Simulation summary

| Formula | Symmetry | Method | Remark | mh* (harmonic average over directions) [m_e] |
|---|---|---|---|---|
| trigonal Ba6SbP5 | No. 157 | r2SCAN | doubtful: two programs disagree under PBEsol | 0.692 |